First-principles data

## single free layer of graphene, one impact of a neutral 25 eV Xe atom, incident along the normal, aimed at a point 0.1 Å from the highest C atom, on a line that passes 0.10 Å from C at the top and 1.36 Å from C at the top, slab at 0 K, at the moment of the greatest force on the projectile
r2SCAN+rVV10 on r2SCAN geometries results
remark: not checked against measurements; one trajectory, not a mean
potential energy (relative to the slab at rest and the projectile far away): 8.77 eV